Calculations on a Zn atom (bonded to 4 O; to 3 O without the defect; 2.94 Å from the defect) at interstitial H (charge -1; as H on metal; nearest metals In at 1.8 Å, In at 2.1 Å, Zn at 2.9 Å, In at 3.4 Å and In at 3.5 Å) in low-density a-InGaZnO4 model with ρ = 5.53 g·cm⁻³ with r²SCAN (remark: such values missed their lab check; a learned potential made the glass; usually not the lowest form at this charge; the sign means little, as η is near 1) yield a quadrupole coupling C_Q of ⁶⁷Zn of 44.4 MHz and a field-gradient asymmetry η of 0.95.